| compound | symmetry | functional | lowest optical phonon at the zone centre (negative if imaginary) [cm⁻¹] |
|---|---|---|---|
| LiAg3Cd2Ge2S4Se4 | C2 | PET-MAD-S 1.6 (machine-learned potential) | 25.51 |
| HfZr3Pt4Pd8 | I4/mmm | PET-OMat-S (machine-learned potential) | 90.30 |
| GaAl<sub>4</sub>BP<sub>6</sub> | Cm, #8 | MACE-MPA-0 (machine-learned potential) | 83.99 |
| Ta5C4N | R-3m | DFT-PBEsol | 78.71 |